DFT results

compound & system & method & remark & net growth per cycle (GPC) of Si at 400 °C [atoms/nm²] & net growth per cycle (GPC) of Ti at 400 °C [atoms/nm²] \\
\hline
thermal atomic layer deposition of TiSi$_2$ on the Si-terminated (111) surface of C54-TiSi$_2$ by sequential exposure to Ti(CH$_3$)Cl$_3$, SiCl$_4$ and H$_2$ & doses: 10 Pa for 2 s then 100 Pa for 10 s then 100 Pa for 10 s, with 5 s purges & a mean-field microkinetic model on r2SCAN+rVV10//rev-vdW-DF2 (worse than guessing on published processes) & this model missed its lab check; the model has no sink for the precursor's carbon, so any that stays limits growth; saturation is unsure, as dense layers rebuild the surface; no growth of TiSi2, with solid SiC favoured; that may be false, as this functional puts deposition too far uphill; not yet steady & 0.00 & 0.00 \\